Calculated properties

* MFM capacitor at V = 0 (film: Pca21 Hf$_{0.5}$Zr$_{0.5}$O$_2$ (001), both electrodes: W (110)), 8 cation planes thick, ordered alloy, bcc W strained to fit the film, abrupt single-domain model, polarization counted from cubic fluorite, with Zr in place of all the outermost cations at its top interface, polarized away from the top interface, planes counted from the interface that the polarization points away from: r2SCAN+rVV10 (remark: not checked against measurements) density of states at the Fermi level in cation plane 7 0.0086 per eV per cation, density of states at the Fermi level in cation plane 8 0.22 per eV per cation